Computed values

crystal; symmetry; system; theory; remark; magnetic moment per atom [μB/atom]
HfCr₂C₂; R-3m; keeping the HfW₂C₂ lattice; r2SCAN; -; 0.98
Cs₂LiCrH₆; P-3m1; alternating spin-up and spin-down (10-10) planes; SOGGA; -; 0.00
CoPt₇; Fm-3m; under biaxial strain of +2% in the (001) plane, other dimensions fixed; PBEsol; doubtful; 0.49
C₁₀H₈Br₂F₂Sb₂Ni; P-1; keeping the C₁₀H₈Br₂F₂Sb₂Pt lattice; BEEF-vdW; -; 0.05
HfCuF6; R-3; -; TASK; -; 0.12
FeNi₂Au; R-3m; biaxially strained by -1.5% in the (0001) plane; PBEsol; -; 0.96
Ba₂FeNbO₆; P4/mmm; initialized in the P4/mmm phase; LDA; -; 0.39
Ag₂NiGeSe₄; I-4; ferromagnetically ordered; HSE06; -; 0.25
MnBeSeTe; P3m1; keeping the ZnBeSeTe lattice; PBEsol; -; 1.19
CrCo₂Ge; Fm-3m; -; LDA; -; 1.00
WCo8; I4/mmm; -; mTASK; -; 1.61
Li2MnSiSe4; I-4; -; r2SCAN; -; 0.00
HfPdCoGa; F-43m; -; HSE06; -; 0.47
MgV2O4; R3m; -; HSE06; not the ground state; 0.57
KNiSbBr2Cl4; C2; -; PBEsol+SOC; -; 0.22
MoMnIrGe; F-43m; -; PBEsol; doubtful; 0.53
Cu2Cr3TaS8; R-3m; -; r2SCAN+rVV10; not the ground state; 0.64
Fe₂Ni₉Ge; P4/mmm; -; optB88-vdW; -; 0.81
YTiF₆; Fm-3m; biaxially strained by +0.5% in the (110) plane; WC; -; 0.12
CrTiBr₅; Immm; -; PBEsol; -; 0.71
NaMnPO₅; P-1; +4.5% shear deformation between [001] and [010]; PBEsol; -; 0.00
TiFe₂Ge; Fm-3m; keeping the HfFe₂Ge lattice; PBEsol; -; 0.00
Ti₆CrOsRu₄; Immm; -; HSE06; -; 0.17
VAu₂; Cmcm; biaxially strained by +3.6% in the (010) plane; optB86b-vdW; -; 0.00
Co₂Pd₂Cu₃; Imm2; +2% strain applied along the [100] axis; HSEsol; -; 0.71
MnFePdNi₉; P4mm; -; LDA; -; 0.94
TiMnFe₄; F-43m; +2.25% shear deformation between [001] and [110]; PBEsol; -; 1.60
W3VS7Te; P3m1; spins alternating (10-10) planes; rev-vdW-DF2; -; 0.00
MnCu₄Al₅; P4/mmm; keeping the MnCu₄Zn₅ lattice; LDA; -; 0.20
Fe₂Pt; P-3m1; P = 20 GPa; LDA; -; 1.87
NpCuSbO; P4/nmm; -; WC; -; 0.82
O3-LiCrO₂; -; under uniaxial strain of +1.6% in the [0001] direction, other dimensions fixed; HSE03; not the ground state; 0.75